First-principles data

* Bi2 Mg1 Ni2 Ti1 (space group I-42d): r²SCAN shear modulus 56.1 GPa, Young's modulus 142 GPa, Poisson ratio 0.26, density 8.86 g/cm³, hydrostatic bulk modulus 99.6 GPa, universal anisotropy index 0.01
* Au2 Ca1 Zn3 (space group P6/mmm): r²SCAN shear modulus 36.0 GPa, Young's modulus 95.5 GPa, Poisson ratio 0.32, density 9.52 g/cm³, hydrostatic bulk modulus 88.5 GPa, universal anisotropy index 0.16
* Cr2 O8 Rb1 Sc1 (space group C2/m): r²SCAN shear modulus 14.4 GPa, Young's modulus 36.4 GPa, Poisson ratio 0.26, density 2.94 g/cm³, hydrostatic bulk modulus 19.5 GPa, universal anisotropy index 2.2
* Au1 In4 Pt2 (space group R-3m): r²SCAN shear modulus 21.3 GPa, Young's modulus 59.5 GPa, Poisson ratio 0.40, density 11.4 g/cm³, hydrostatic bulk modulus 97.5 GPa, universal anisotropy index 1.8
* Ta4 Ti1 (space group R-3m): r²SCAN shear modulus 50.4 GPa, Young's modulus 138 GPa, Poisson ratio 0.37, density 14.4 g/cm³, hydrostatic bulk modulus 180 GPa, universal anisotropy index 0.24
* ordered SrAu$_2$Ga$_{1.5}$Al$_{0.5}$ (space group P-4m2): r²SCAN shear modulus 27.4 GPa, Young's modulus 73.6 GPa, Poisson ratio 0.34, density 9.34 g/cm³, hydrostatic bulk modulus 78.7 GPa, universal anisotropy index 0.69
* beta-LaYbS$_3$: r²SCAN shear modulus 32.3 GPa, Young's modulus 84.5 GPa, Poisson ratio 0.31, density 5.66 g/cm³, hydrostatic bulk modulus 72.3 GPa, universal anisotropy index 0.53; vs lab value: LaYbS3 (α, YScS3 type, Pna21): density 5.57 g/cm³ (single crystal, X-ray)
* Mg4 N8 Ta3 Zr1 (space group R-3m): r²SCAN shear modulus 158 GPa, Young's modulus 383 GPa, Poisson ratio 0.21, density 8.24 g/cm³, hydrostatic bulk modulus 222 GPa, universal anisotropy index 0.21
* Mg1 Sc1 Zn1 (space group P-62m): r²SCAN shear modulus 36.2 GPa, Young's modulus 91.8 GPa, Poisson ratio 0.27, density 3.78 g/cm³, hydrostatic bulk modulus 65.2 GPa, universal anisotropy index 4.4
* Mo4 Sc1 (space group I4/m): r²SCAN shear modulus 73.1 GPa, Young's modulus 195 GPa, Poisson ratio 0.33, density 8.67 g/cm³, hydrostatic bulk modulus 196 GPa, universal anisotropy index 0.43
* NbW2 (space group P-3m1): r²SCAN shear modulus 110 GPa, Young's modulus 292 GPa, Poisson ratio 0.32, density 15.5 g/cm³, hydrostatic bulk modulus 269 GPa, universal anisotropy index 0.19
* Sc2Cu5Al5 (space group Pmmm): r²SCAN shear modulus 80.5 GPa, Young's modulus 196 GPa, Poisson ratio 0.22, density 4.96 g/cm³, hydrostatic bulk modulus 116 GPa, universal anisotropy index 0.04